DFT results

* BiO2 in P42/mnm, starting from the Imma phase: rSCAN electronic density of states near the Fermi level (within about 0.4 eV) 0.341 states/eV per atom
* Sn6SSeTe4 in Cm, with the lattice vectors of Zn6SSeTe4: DFT-PBEsol electronic density of states near the Fermi level (within about 0.4 eV) 0.366 states/eV per atom
* Nb2Cu3Ti in P63/mmc: DFT-PBEsol electronic density of states near the Fermi level (within about 0.4 eV) 0.844 states/eV per atom
* TaNb3W2Mo6 in Immm, at p = 9 GPa: DFT-PBEsol electronic density of states near the Fermi level (within about 0.4 eV) 0.492 states/eV per atom
* Sc6AsP2Sb3 in C2/m, -1.5% biaxial strain in the (010) plane: DFT (r2SCAN) electronic density of states near the Fermi level (within about 0.4 eV) 0.190 states/eV per atom, ΔE vs. the undeformed cell 5.317 meV/atom, ⟨σ∥⟩ (tension positive) -2.569 GPa
* Pt3Ir2CuAl6 in Cmmm: DFT (r2SCAN) electronic density of states near the Fermi level (within about 0.4 eV) 0.243 states/eV per atom
* In2Sc3Ga2As7 in I4mm: rMS-RPBEl electronic density of states near the Fermi level (within about 0.4 eV) 0.357 states/eV per atom
* BaMg6Ag4 in P-6m2, shear strain of +2.25% between the [11-20] and [0001] directions: DFT (r2SCAN) electronic density of states near the Fermi level (within about 0.4 eV) 0.515 states/eV per atom, ΔE vs. the undeformed cell 0.465 meV/atom, shear stress σs 0.322 GPa
* ZrCoSi in Pnma, +3% (100) biaxial strain, out-of-plane dimension fixed: r²SCAN+SOC electronic density of states near the Fermi level (within about 0.4 eV) 0.697 states/eV per atom
* LiMgCu12Al2 in Imm2, -1.6% biaxial strain parallel to (010): DFT (r2SCAN) electronic density of states near the Fermi level (within about 0.4 eV) 0.248 states/eV per atom, ΔE vs. the undeformed cell 6.114 meV/atom, ⟨σ∥⟩ (tension positive) -5.057 GPa
* Ta3As2 in P4/m, with the lattice vectors of V3As2: DFT (LDA) electronic density of states near the Fermi level (within about 0.4 eV) 0.439 states/eV per atom
* Ni8CuRhAl10 in I4/mmm: DFT (r2SCAN) electronic density of states near the Fermi level (within about 0.4 eV) 0.411 states/eV per atom